Computed values

KGdRu3Si2As (P4/nmm) by DFT (r2SCAN) => shear modulus G 21 GPa, tensile modulus 53 GPa